Calculated properties

We ran scalar-relativistic Hartree-Fock on the argon–strontium neutral-atom pair in isolation (lowest electronic state found, head-on collision, by centre-of-mass energy) (remark: not checked against measurements) and found that its minimum approach distance at an energy of 1 eV is 2.620 Å, its minimum approach distance at an energy of 3 eV is 2.208 Å, its minimum approach distance at an energy of 10 eV is 1.828 Å, its minimum approach distance at an energy of 30 eV is 1.481 Å, its minimum approach distance at an energy of 100 eV is 1.104 Å and its minimum approach distance at an energy of 300 eV is 0.814 Å. We ran r²SCAN on a Ga atom (neighbours O at 1.82, 1.84, 1.87 and 1.88 Å; nearest metal Ga at 3.08 Å; 4.75 Å from the defect) at an O vacancy (charge +1; the missing O was bonded to 1 Ga and 2 Zn; nearest metals Ga at 1.9 Å, Zn at 2.3 Å, Zn at 2.3 Å, Zn at 3.1 Å and In at 3.7 Å) in InGaZnO4 in a low-density amorphous state at 5.24 g/cm³ (remark: a learned potential made the glass; this form is never the stable one in HSE06) and found that its spin-up minus spin-down s-electron count in the atomic PAW sphere is 0.006 electrons, its p-orbital spin population in the atom's PAW sphere is 0.006 electrons and its atomic d spin population ρ_d within the PAW radius is 0.001 electrons. We ran r2SCAN-D4/SMD//B3LYP-D4 on Ga-As bond breaking by H3PO4(aq) in GaAs modeled as a GaCl2(H2O)-AsH2 cluster (3 further explicit waters, etchant at 1 mol/L, a path on which the metal first binds the new group) (remark: this method missed its lab check; the metal has fewer neighbors than in many solids, so may react far more easily than its film; the metal may hold too few waters; ωB97M-V's barriers on metals are below measured ones) and found that its Gibbs free energy barrier at 25 °C (largest rise from the reactants or any preceding minimum) is 48.8 kJ mol⁻¹ and its decadic logarithm of the Eyring–Polanyi rate per bond in s⁻¹ at 25 °C with etchant at 1 mol dm⁻³ is 4.2. We ran RPBE//rev-vdW-DF2 on IrF3 (#167) (remark: not checked against measurements) and found that its Gibbs formation energy at 200 °C under 1 bar F2, from solid Ir, harmonic phonons is -0.824 eV atom⁻¹, its Gibbs formation energy at 300 °C under 1 bar F2, from solid Ir, harmonic phonons is -0.761 eV atom⁻¹ and its Gibbs formation energy at 400 °C under 1 bar F2, from solid Ir, harmonic phonons is -0.698 eV atom⁻¹.